KCsAl2Si2 [P4mm]; SevenNet-0 (machine-learned potential) (remark: doubtful: it relaxed to a cell whose proportions differ from the given one's by over 8%); E_form -0.2 eV/atom
Al6P2As3Sb [P-4m2]; DFT-PBEsol; E_form -0.4 eV/atom